First-principles data

compound; symmetry; functional; result; lab value
La6FeSn2; Fm-3m; r²SCAN; "absolute ratio of negative- to positive-Grüneisen mode contributions to thermal expansion at 300 K, calculated with r²SCAN 1 %; orientationally averaged coefficient of linear thermal expansion αL at 300 K from fully quasiharmonic r²SCAN calculations 15.7 ×10⁻⁶ K⁻¹; estimated high-temperature product of volumetric thermal expansion coefficient and isothermal bulk modulus (r2SCAN) 1.73 MPa/K"; -
Ni6Al2B; Fm-3m; r²SCAN; "absolute ratio of negative- to positive-Grüneisen mode contributions to thermal expansion at 300 K, calculated with r²SCAN 0.00 %; orientationally averaged coefficient of linear thermal expansion αL at 300 K from fully quasiharmonic r²SCAN calculations 10.4 ×10⁻⁶ K⁻¹; estimated high-temperature product of volumetric thermal expansion coefficient and isothermal bulk modulus (r2SCAN) 6.83 MPa/K"; -
Y2ReC2; Pnma; r²SCAN; "absolute ratio of negative- to positive-Grüneisen mode contributions to thermal expansion at 300 K, calculated with r²SCAN 0.00 %; orientationally averaged coefficient of linear thermal expansion αL at 300 K from fully quasiharmonic r²SCAN calculations 6.7 ×10⁻⁶ K⁻¹"; -
full-Heusler Co2MnGa; -; r²SCAN; "absolute ratio of negative- to positive-Grüneisen mode contributions to thermal expansion at 300 K, calculated with r²SCAN 0.00 %; orientationally averaged coefficient of linear thermal expansion αL at 300 K from fully quasiharmonic r²SCAN calculations 14.8 ×10⁻⁶ K⁻¹"; -
YMgCo2Ni2; Imm2; r²SCAN; "absolute ratio of negative- to positive-Grüneisen mode contributions to thermal expansion at 300 K, calculated with r²SCAN 0.00 %; orientationally averaged coefficient of linear thermal expansion αL at 300 K from fully quasiharmonic r²SCAN calculations 12.3 ×10⁻⁶ K⁻¹"; -
YAl2; Fd-3m; r²SCAN; "absolute ratio of negative- to positive-Grüneisen mode contributions to thermal expansion at 300 K, calculated with r²SCAN 0.00 %; orientationally averaged coefficient of linear thermal expansion αL at 300 K from fully quasiharmonic r²SCAN calculations 11.1 ×10⁻⁶ K⁻¹"; -
sphalerite (ZnS); -; r²SCAN; "absolute ratio of negative- to positive-Grüneisen mode contributions to thermal expansion at 300 K, calculated with r²SCAN 9 %; orientationally averaged coefficient of linear thermal expansion αL at 300 K from fully quasiharmonic r²SCAN calculations 7.3 ×10⁻⁶ K⁻¹; absolute deviation of the average CLTE at 300 K from 17 × 10⁻⁶/K, calculated with r²SCAN 9.89 ×10⁻⁶ K⁻¹"; linear thermal expansion coefficient = 6.4 10⁻⁶/K (zincblende, 293 K)
Sc2SnC MAX phase; -; r²SCAN; "absolute ratio of negative- to positive-Grüneisen mode contributions to thermal expansion at 300 K, calculated with r²SCAN 0.00 %; orientationally averaged coefficient of linear thermal expansion αL at 300 K from fully quasiharmonic r²SCAN calculations 10.8 ×10⁻⁶ K⁻¹"; -
rock-salt ZrN; Fm-3m; r²SCAN; "absolute ratio of negative- to positive-Grüneisen mode contributions to thermal expansion at 300 K, calculated with r²SCAN 0.00 %; orientationally averaged coefficient of linear thermal expansion αL at 300 K from fully quasiharmonic r²SCAN calculations 6.9 ×10⁻⁶ K⁻¹"; linear thermal expansion coefficient = 7.2 10⁻⁶/K (B1 (NaCl))
Cu3SbSe4; I-42m; r²SCAN; "absolute ratio of negative- to positive-Grüneisen mode contributions to thermal expansion at 300 K, calculated with r²SCAN 14 %; orientationally averaged coefficient of linear thermal expansion αL at 300 K from fully quasiharmonic r²SCAN calculations 11.8 ×10⁻⁶ K⁻¹; adiabatic temperature rise per unit pressure at 300 K from r2SCAN 5.57 K/GPa"; linear thermal expansion coefficient = 12.4 10⁻⁶/K (300 K)
MnCo6Al5; Cmmm; r²SCAN; "absolute ratio of negative- to positive-Grüneisen mode contributions to thermal expansion at 300 K, calculated with r²SCAN 0.00 %; orientationally averaged coefficient of linear thermal expansion αL at 300 K from fully quasiharmonic r²SCAN calculations 10.4 ×10⁻⁶ K⁻¹"; -
Sc3PbB; Pm-3m; r²SCAN; "absolute ratio of negative- to positive-Grüneisen mode contributions to thermal expansion at 300 K, calculated with r²SCAN 0.00 %; orientationally averaged coefficient of linear thermal expansion αL at 300 K from fully quasiharmonic r²SCAN calculations 9.8 ×10⁻⁶ K⁻¹"; -